Calculated properties

crystal, space group, method, result
Au3Ag2Ba3, "P-62m, hexagonal", r2SCAN with the coupling to phonons, Sommerfeld constant γ from r2SCAN 8.30 mJ/(mol K²)
NiAs-type VP, P63/mmc, DFT-r2SCAN, bulk modulus B0 122 GPa